Computed values

Crystal & Symmetry & Method & Result \\
\hline
tetragonal PrCoGe & P4/nmm & r²SCAN & average net Bader charge per Pr atom 1.34 e; average net Bader charge per Co atom -0.28 e; average net Bader charge per Ge atom -1.06 e \\
PdCu4Ag & Cmmm & r²SCAN & average net Bader charge per Pd atom -0.33 e; average net Bader charge per Cu atom 0.09 e; average net Bader charge per Ag atom -0.04 e \\
orthorhombic LaAg2Al5 & Immm & r²SCAN & average net Bader charge per La atom 1.46 e; average net Bader charge per Ag atom -2.24 e; average net Bader charge per Al atom 0.60 e \\
monoclinic Ni3SnSe4 & C2 & r²SCAN & average net Bader charge per Ni atom 0.43 e; average net Bader charge per Sn atom 1.10 e; average net Bader charge per Se atom -0.60 e \\
monoclinic Rb2CaCu3F12 & C2/m & r²SCAN & average net Bader charge per Rb atom 0.94 e; average net Bader charge per Ca atom 1.70 e; average net Bader charge per Cu atom 1.67 e; average net Bader charge per F atom -0.72 e \\
tetragonal Sr2MgRh4As3 & P-4m2 & r²SCAN & average net Bader charge per Sr atom 1.37 e; average net Bader charge per Mg atom 1.54 e; average net Bader charge per Rh atom -0.73 e; average net Bader charge per As atom -0.46 e \\
rhombohedral Ti4Ni3Pd & R-3m & r²SCAN & average net Bader charge per Ti atom 1.31 e; average net Bader charge per Ni atom -1.27 e; average net Bader charge per Pd atom -1.44 e \\
tetragonal Ti5Mn4Pt & P4/mmm & r²SCAN & average net Bader charge per Ti atom 1.20 e; average net Bader charge per Mn atom -1.11 e; average net Bader charge per Pt atom -1.55 e \\
trigonal KTlBaF6 & P-31c & r²SCAN & average net Bader charge per K atom 0.90 e; average net Bader charge per Tl atom 1.93 e; average net Bader charge per Ba atom 1.76 e; average net Bader charge per F atom -0.76 e \\
monoclinic C3H10NBr & P2_1/m & r2SCAN+rVV10 & average net Bader charge per C atom 0.24 e; average net Bader charge per H atom 0.11 e; average net Bader charge per N atom -1.10 e; average net Bader charge per Br atom -0.76 e \\
orthorhombic Sc3Fe & Cmcm & r²SCAN & average net Bader charge per Fe atom -2.74 e \\
triclinic Hg2As2O7 & P-1 & r²SCAN & average net Bader charge per Hg atom 1.22 e; average net Bader charge per As atom 2.79 e; average net Bader charge per O atom -1.15 e \\
tetragonal ordered Ba0.5Sr0.5F2 & I4_1/amd & r²SCAN & average net Bader charge per Ba atom 1.71 e; average net Bader charge per Sr atom 1.73 e; average net Bader charge per F atom -0.86 e \\
monoclinic C9H4Cl6O4 & P2_1 & r2SCAN+rVV10 & average net Bader charge per C atom 0.49 e; average net Bader charge per H atom 0.39 e; average net Bader charge per O atom -1.23 e; average net Bader charge per Cl atom -0.17 e \\
orthorhombic SrCaHgP2 & Cmc2_1 & r2SCAN+rVV10 & average net Bader charge per Sr atom 1.45 e; average net Bader charge per Ca atom 1.41 e; average net Bader charge per Hg atom -0.14 e; average net Bader charge per P atom -1.36 e \\
rhombohedral LiNbBr6 & R-3 & r2SCAN+rVV10 & average net Bader charge per Li atom 0.91 e; average net Bader charge per Nb atom 2.17 e; average net Bader charge per Br atom -0.51 e \\
triclinic C28H26Cl6N4Pt & P-1 & r2SCAN+rVV10 & average net Bader charge per N atom -1.33 e; average net Bader charge per H atom 0.12 e; average net Bader charge per Pt atom 1.09 e; average net Bader charge per C atom 0.14 e; average net Bader charge per Cl atom -0.46 e \\
tetragonal Cm2PoO2 & I4/mmm & r²SCAN & Bader partial charge averaged over Cm sites 1.94 e; average net Bader charge per Po atom -1.19 e; average net Bader charge per O atom -1.34 e \\
hexagonal Pd6ZnSb2 & P-62m & r²SCAN & average net Bader charge per Pd atom -0.26 e; average net Bader charge per Zn atom 0.43 e; average net Bader charge per Sb atom 0.56 e \\
triclinic NaMo6Cl13 & P-1 & r2SCAN+U+rVV10 & average net Bader charge per Na atom 0.89 e; average net Bader charge per Mo atom 1.13 e; average net Bader charge per Cl atom -0.59 e \\
triclinic C15H15F2N3O4S & P-1 & r2SCAN+rVV10 & average net Bader charge per C atom 0.26 e; average net Bader charge per H atom 0.15 e; average net Bader charge per O atom -0.92 e; average net Bader charge per N atom -0.79 e; average net Bader charge per S atom 1.28 e; average net Bader charge per F atom -0.70 e \\
tetragonal Hf2FeCo & P4/mmm & r²SCAN & average net Bader charge per Hf atom 1.32 e; average net Bader charge per Fe atom -1.30 e; average net Bader charge per Co atom -1.35 e \\
tetragonal half-doped lanthanum strontium manganite & I-42m & r2SCAN+U & average net Bader charge per Sr atom 1.62 e; average net Bader charge per La atom 2.17 e; average net Bader charge per Mn atom 1.91 e; average net Bader charge per O atom -1.27 e \\
rhombohedral Na3Tl3IrO8 & R-3m & r²SCAN & average net Bader charge per Na atom 0.88 e; average net Bader charge per Tl atom 1.43 e; average net Bader charge per Ir atom 1.89 e; average net Bader charge per O atom -1.10 e \\
SrBi4Ti4O15 & Cmc21 & r²SCAN & average net Bader charge per Sr atom 1.62 e; average net Bader charge per Bi atom 1.99 e; average net Bader charge per Ti atom 2.31 e; average net Bader charge per O atom -1.26 e \\
orthorhombic nickel trialuminide & Cmcm & r²SCAN & average net Bader charge per Ni atom -3.80 e; average net Bader charge per Al atom 1.27 e \\
cubic Ti3WN4 & Pm-3m & r²SCAN & average net Bader charge per Ti atom 1.80 e; average net Bader charge per W atom 1.86 e; average net Bader charge per N atom -1.81 e \\
monoclinic Rb3Ce2YSe6 & C2/m & r2SCAN+rVV10 & average net Bader charge per Rb atom 0.79 e; average net Bader charge per Ce atom 1.82 e; average net Bader charge per Y atom 1.98 e; average net Bader charge per Se atom -1.33 e \\
hexagonal SrPd3Bi3 & P6_3/m & r2SCAN+rVV10 & average net Bader charge per Sr atom 1.40 e; average net Bader charge per Pd atom -0.65 e; average net Bader charge per Bi atom 0.18 e \\
Ag5Au6Zn & Cmmm & r²SCAN & average net Bader charge per Ag atom 0.20 e; average net Bader charge per Au atom -0.27 e; average net Bader charge per Zn atom 0.62 e \\
orthorhombic Cr3N & C222_1 & r²SCAN & average net Bader charge per Cr atom 0.56 e; average net Bader charge per N atom -1.69 e \\
C11H8AuCl2N & Cc & r2SCAN+rVV10 & average net Bader charge per N atom -1.25 e; average net Bader charge per H atom 0.09 e; average net Bader charge per Au atom 0.77 e; average net Bader charge per C atom 0.07 e; average net Bader charge per Cl atom -0.51 e \\